Calculations on ZrO$_{2}$ (polar orthorhombic, No. 29) doped with Sc and Nb on 3.12% and 3.12% of the cation sites respectively (stress-free, one SQS (Zr$_{30}$ScNbO$_{64}$), homogeneous switching, polar layers become spacers and spacers become polar) with r2SCAN+rVV10 (remark: this method missed its lab check; another path to the same state is lower; real films switch at far lower fields) yield an intrinsic coercive field from the path's steepest slope (forward) of 15.2 MV/cm and an intrinsic coercive field from the path's steepest slope (backward) of 15.6 MV/cm. Calculations on yttrium-doped ZrO$_{2}$ in the polar Pca2_1 phase, Y on 6.25% of cation sites with compensating V_O on 1.56% of O sites (biaxially strained (-2%) (001) film, single Zr$_{30}$Y$_{2}$O$_{63}$ SQS, coherent polarization reversal, O-crossing path through Pbcm (cation planes traversed)) with r²SCAN (remark: the same calculation in r2SCAN+rVV10 missed its lab check; real films switch at far lower fields) yield an intrinsic coercive field from the path's steepest slope (forward) of 16.4 MV/cm and an intrinsic coercive field from the path's steepest slope (backward) of 17.3 MV/cm. Calculations on polar orthorhombic (Pca21) ZrO2 with Ca on 3.12% of the cation sites, compensating vacancies on 1.56% of the O sites and uncompensated vacancies on 1.56% of the O sites (stress-free, one quasi-random Zr31CaO62 cell, uniform polarization reversal with the polar and spacer layers swapping roles) with r²SCAN (remark: the same calculation in r2SCAN+rVV10 missed its lab check; real films switch at far lower fields) yield an intrinsic coercive field from the path's steepest slope (forward) of 7.8 MV/cm and an intrinsic coercive field from the path's steepest slope (backward) of 4.5 MV/cm. Calculations on calcium-doped Hf$_{0.5}$Zr$_{0.5}$O$_{2}$ in the polar Pca2_1 phase, Ca on 3.12% of cation sites with compensating V_O on 1.56% of O sites ((111) layer under equibiaxial strain of +2%, one Zr$_{16}$Hf$_{15}$CaO$_{63}$ special quasi-random cell, domain-wall-free polarization reversal through the tetragonal phase) with r²SCAN (remark: the same calculation in r2SCAN+rVV10 missed its lab check; the tetragonal structure is no minimum here, so the path may pass by others; real films switch at far lower fields) yield an intrinsic coercive field from the path's steepest slope (forward) of 7.8 MV/cm and an intrinsic coercive field from the path's steepest slope (backward) of 4.3 MV/cm. With PBEsol, we obtain for polar orthorhombic (Pca21) Hf0.5Zr0.5O2 with Gd on 3.12% of the cation sites and Ta on 3.12% of the cation sites (stress-free, one quasi-random Hf15Zr15GdTaO64 cell, uniform polarization reversal with the polar and spacer layers swapping roles) (remark: the same calculation in r2SCAN+rVV10 missed its lab check; another path to the same state is lower; real films switch at far lower fields) an intrinsic coercive field from the path's steepest slope (forward) of 14.6 MV/cm and an intrinsic coercive field from the path's steepest slope (backward) of 15.3 MV/cm. With r2SCAN+rVV10, we obtain for antimony-doped ZrO$_{2}$ in the polar Pca2_1 phase, Sb on 12.5% of cation sites with compensating V_O on 3.12% of O sites (unstressed, one Zr$_{28}$Sb$_{4}$O$_{62}$ SQS, uniform polarization inversion, SA-type oxygen displacement across the cation planes, Pbcm structure on the path) (remark: this method missed its lab check; real films switch at far lower fields) an intrinsic coercive field from the path's steepest slope (forward) of 14.2 MV/cm and an intrinsic coercive field from the path's steepest slope (backward) of 12.5 MV/cm. With r²SCAN, we obtain for ZnO (wurtzite), Mg content 50% of cation sites (fully relaxed, one Zn$_{24}$Mg$_{24}$O$_{48}$ SQS, uniform switching through the layered hexagonal (P6_3/mmc) structure) (remark: the same calculation in r2SCAN+rVV10 missed its lab check; real films switch at far lower fields) an intrinsic coercive field from the path's steepest slope (forward) of 10.4 MV/cm and an intrinsic coercive field from the path's steepest slope (backward) of 10.5 MV/cm. Calculations on polar o-Hf$_{0.5}$Zr$_{0.5}$O$_{2}$ with 3.12% of the cations replaced by Si (fully relaxed, one Zr$_{16}$Hf$_{15}$SiO$_{64}$ SQS, uniform switching through the tetragonal P4_2/nmc structure) with r2SCAN+rVV10 (remark: this method missed its lab check; real films switch at far lower fields) yield an intrinsic coercive field from the path's steepest slope (forward) of 9.5 MV/cm and an intrinsic coercive field from the path's steepest slope (backward) of 7.6 MV/cm. Calculations on polar o-ZrO$_{2}$ with 6.25% of the cations replaced by Ti (biaxially strained (+3%) (001) film, single Zr$_{30}$Ti$_{2}$O$_{64}$ SQS, coherent polarization reversal, O-crossing path through Pbcm (cation planes traversed)) with r2SCAN+rVV10 (remark: this method missed its lab check; real films switch at far lower fields) yield an intrinsic coercive field from the path's steepest slope (forward) of 14.2 MV/cm and an intrinsic coercive field from the path's steepest slope (backward) of 14.1 MV/cm. Calculations on strontium-doped HfO$_{2}$ in the polar Pca2_1 phase, Sr on 3.12% of cation sites with compensating V_O on 1.56% of O sites ((111) layer under equibiaxial strain of -1%, one Hf$_{31}$SrO$_{63}$ special quasi-random cell, domain-wall-free polarization reversal through the tetragonal phase) with PBEsol (remark: the same calculation in r2SCAN+rVV10 missed its lab check; the tetragonal structure is distorted; real films switch at far lower fields) yield an intrinsic coercive field from the path's steepest slope (forward) of 19.5 MV/cm and an intrinsic coercive field from the path's steepest slope (backward) of 12.8 MV/cm. With LDA, we obtain for gallium-doped Hf$_{0.5}$Zr$_{0.5}$O$_{2}$ in the polar Pca2_1 phase, Ga on 18.8% of cation sites with compensating V_O on 4.69% of O sites (unstressed, one Hf$_{13}$Zr$_{13}$Ga$_{6}$O$_{61}$ SQS, uniform polarization inversion, SA-type oxygen displacement across the cation planes, Pbcm structure on the path) (remark: the same calculation in r2SCAN+rVV10 missed its lab check; real films switch at far lower fields) an intrinsic coercive field from the path's steepest slope (forward) of 14.8 MV/cm and an intrinsic coercive field from the path's steepest slope (backward) of 17.3 MV/cm. With PBEsol, we obtain for barium-doped Hf$_{0.5}$Zr$_{0.5}$O$_{2}$ in the polar Pca2_1 phase, Ba on 3.12% of cation sites with compensating V_O on 1.56% of O sites (stress-free, one SQS (Zr$_{16}$Hf$_{15}$BaO$_{63}$), homogeneous switching, polar layers become spacers and spacers become polar) (remark: the same calculation in r2SCAN+rVV10 missed its lab check; real films switch at far lower fields) an intrinsic coercive field from the path's steepest slope (forward) of 11.6 MV/cm and an intrinsic coercive field from the path's steepest slope (backward) of 10.1 MV/cm. With PBEsol, we obtain for polar orthorhombic (Pca21) HfO2 with Y on 12.5% of the cation sites and compensating vacancies on 3.12% of the O sites, with the dopants filling adjacent cation planes in turn, normal to the polar phase's a axis (stress-free, Hf28Y4O62 cell, uniform polarization reversal with the polar and spacer layers swapping roles) (remark: the same calculation in r2SCAN+rVV10 missed its lab check; real films switch at far lower fields) an intrinsic coercive field from the path's steepest slope (forward) of 9.1 MV/cm and an intrinsic coercive field from the path's steepest slope (backward) of 7.7 MV/cm. With LDA, we obtain for polar o-HfO$_{2}$ with 6.25% of the cations replaced by Si (biaxially strained (-1%) (001) film, single Hf$_{30}$Si$_{2}$O$_{64}$ SQS, coherent polarization reversal, O-crossing path through Pbcm (cation planes traversed)) (remark: the same calculation in r2SCAN+rVV10 missed its lab check; real films switch at far lower fields) an intrinsic coercive field from the path's steepest slope (forward) of 20.1 MV/cm and an intrinsic coercive field from the path's steepest slope (backward) of 20.3 MV/cm. With LDA, we obtain for polar orthorhombic (Pca21) Hf0.5Zr0.5O2 with Ge on 6.25% of the cation sites ((001) film at -1% biaxial strain, one quasi-random Hf15Zr15Ge2O64 cell, uniform polarization reversal with oxygen crossing the cation planes, through Pbcm) (remark: the same calculation in r2SCAN+rVV10 missed its lab check; real films switch at far lower fields) an intrinsic coercive field from the path's steepest slope (forward) of 16.0 MV/cm and an intrinsic coercive field from the path's steepest slope (backward) of 16.3 MV/cm. Calculations on ZrO$_{2}$ (polar orthorhombic, No. 29) doped with Y and Ta on 3.12% and 3.12% of the cation sites respectively (stress-free, one SQS (Zr$_{30}$YTaO$_{64}$), homogeneous switching, polar layers become spacers and spacers become polar) with PBEsol (remark: the same calculation in r2SCAN+rVV10 missed its lab check; another path to the same state is lower; real films switch at far lower fields) yield an intrinsic coercive field from the path's steepest slope (forward) of 15.0 MV/cm and an intrinsic coercive field from the path's steepest slope (backward) of 14.9 MV/cm.